formula  symmetry  case  method  remark  result  experiment
AlNbSb₂Cl₂  P2/m  on the lattice of AlNbAs2Cl2  rev-vdW-DF2  -  DOS near EF (about ±0.2 eV) 0.537 states/eV per atom  -
Ti5VO10  Amm2  +1% biaxial strain in the (001) plane  GGA-PBEsol  -  calculated bandgap 0.00 eV  -
Cr₂PAs  P6̄m2  -  GGA-PBE  -  lattice parameter along the a axis 3.520 Å; c 5.567 Å; crystallographic density Dx 5.836 g/cm3; average nearest-neighbour interatomic distance 2.445 Å  -
In₃PAs₂  Imm2  -  SevenNet-l3i5 (machine-learned potential)  -  ΔHf -0.24 eV per atom  -
In₄Sb₃P  P4̄3m  -0.75% uniaxial strain along [110]  MACE-MPA-0+D3(BJ) (machine-learned potential)  without LO-TO splitting  top zone-centre optical mode 290 cm-1  -
L12 PtNi3  Pm-3m  -  r²SCAN  -  magnetization M 0.71 μB per atom  saturation moment per atom = 0.415 μB (Cu3Au type, 0 K, ordered state)
Sc2GaAlN4  P3m1  -  PET-OMAD-S+D3(BJ) (machine-learned potential)  without LO-TO splitting  top zone-centre optical mode 748 cm-1  -
Co2CuAl3  C2/m  -2.4% biaxial strain in the (001) plane  GGA-PBE  -  DOS near EF (about ±0.2 eV) 0.606 states/eV per atom; spin polarization near the Fermi level -25.18 %; highest spin magnetic moment among all atomic sites 0.542 Bohr magnetons; strain energy Es 12.53 meV per atom; avg. in-plane stress (+ = tension) -6.612 GPa  -
Ti₃Se₂O₄  C2  +1.5% biaxial strain in the (001) plane  LDA  -  calculated bandgap 1.29 eV  -
Ga₂AlP₂Sb  P3m1  -  GGA-PBE  -  B0 64 GPa  -
Au₃CuSi₄  P2/m  -  GGA-PBEsol  -  crystallographic density Dx 9.448 g/cm3; average nearest-neighbour interatomic distance 2.479 Å; b lattice parameter 3.859 Å; c 6.575 Å; β angle of the conventional unit cell 93.20 deg; mean bond length between the Si site and its 6 nearest neighbours 2.580 Å  -
GeSi₃  Pmn2₁  +1.5% biaxial strain in the (001) plane, other dimensions held  LDA  -  lowest optical-branch frequency at the BZ center (negative for an imaginary mode) 102.3 cm-1  -
tetragonal sodium aluminum hydride  -  -4.5% biaxial strain in the (001) plane, other dimensions held  GW (G₀W₀@PBE)  -  calculated minimum direct energy gap 6.922 eV  -
RbAuSe  Cmcm  -  GW (G₀W₀@PBE)  -  calculated bandgap 2.95 eV  -
hafnium titanate (HfTiO₄)  Pmmn  at 20 GPa  r²SCAN  -  calculated bandgap 2.70 eV  HfTiO4 (orthorhombic, Pbcn): optical gap = 3.42 eV (film, as deposited, indirect allowed transition, XPS Hf:Ti 0.48:0.52, optical absorption)
Al₂PAs  R3m  +4.5% biaxial strain in the (0001) plane  GGA-PBEsol  -  lowest optical-branch frequency at the BZ center (negative for an imaginary mode) 88.80 cm-1  -
NaGe₃  Pm3̄m  -  GGA-PBEsol  without LO-TO splitting  top zone-centre optical mode 230 cm-1  -
Sb₄NBr  P3m1  -  rev-vdW-DF2  -  crystallographic density Dx 6.404 g/cm3; average nearest-neighbour interatomic distance 2.756 Å; lattice parameter along the a axis 3.816 Å; c 23.89 Å; average Br-site bond length (first coordination sphere) 3.508 Å  -
Mg₂GeSiO₆  R3  -  HSE06@PBE  -  calculated bandgap 6.47 eV  -
Mg₄Ni₅Ga₆  R3m  -  GGA-PBE  -  magnetization M 0.00 μB per atom  -
Cd₄HgS₅  Cm  -  GGA-PBEsol  -  crystallographic density Dx 5.395 g/cm3; average nearest-neighbour interatomic distance 2.527 Å; lattice parameter along the a axis 13.70 Å; b lattice parameter 4.136 Å; c 10.12 Å; β angle of the conventional unit cell 119.5 deg  Cd4HgS5 (phase not stated): density = 5.492 g/cm³ (orthorhombic, calculated from X-ray cell)
Sr2ZrTiO6  P4/mmm  -  GGA-PBE  -  calculated minimum direct energy gap 2.065 eV  -
TaAlCo₆  P6̄m2  -  r²SCAN  -  calculated bandgap 0.00 eV  -
VTaAs2Br2  -  sheet, -0.5% biaxial strain in its plane  GGA-PBEsol  -  DOS near EF (about ±0.2 eV) 0.723 states/eV per atom; spin polarization near the Fermi level -32.04 %; highest spin magnetic moment among all atomic sites 0.732 Bohr magnetons; strain energy Es 0.624 meV per atom; mean normal membrane stress (tension positive) -0.512 N/m  -